DFT results

Si–O bond cleavage in the low-k organosilicate cluster model Si(CH3)(OH)2–OSiH3 by HF2⁻ with NH4⁺ in aqueous solution, 3 further explicit waters, etchant at 1 mol/L, its parts already together, associative path by PBE0-D3(BJ)/SMD//B3LYP-D4 (remark: this method missed its lab check) => ΔG of the reactant complex vs. separated reactants (25 °C) 12.8 kJ/mol, first transition-state free energy referenced to the reactants at infinite separation (silicon–fluorine bond formation, 25 °C) 70.1 kJ/mol, Gibbs free energy of the intermediate (adduct) relative to the separated reactants at 25 °C 50.6 kJ/mol, G_rel of transition state 2 (H transfer and Si–O bond rupture, 25 °C, zero at the isolated reactants) 64.0 kJ/mol, Gibbs free energy change from the separated reactants to the product complex at 25 °C 3.7 kJ/mol
β-Si3N4(0001) surface with 6.0 OH and 6.0 NH groups per nm², surface Si atom (bonded to O and 3 N; 1.3 Å below the surface's top heavy atom; one of 9 alike) by r2SCAN+rVV10 (remark: the surface is metastable, as it has a lower form) => r(Si-O) 1.63 Å, Si-N bond length (min) 1.72 Å, d_max(Si–N) 1.74 Å
the reaction H2* → 2 H* on Mo(110) precovered with 8.0 O per nm², 1.12 nm² cell by harmonic transition-state theory on RPBE//rev-vdW-DF2 (remark: getting through the layer probably has a higher barrier) => log10(k_1/s⁻¹), forward step, T = 200 °C 9.8, log10(k_1/s⁻¹), forward step, T = 300 °C 9.9, log10(k_1/s⁻¹), forward step, T = 400 °C 10.0, log10 k_b (s⁻¹ per site, unit coverages) at 300 °C 7.2, log10(s_r) at 300 °C, with s_r the reactive sticking coefficient without blocking by the layer -3.0
gas-phase dissociative ionization e⁻ + ZnMe(hfac) → Zn(hfac)⁺ + CH3 + 2 e⁻, hfac: hexafluoroacetylacetonato by ωB97M-V//ωB97X-D3(BJ) (remark: not checked against measurements) => minimum energy thermochemically required for the reaction at 0 K 11.02 eV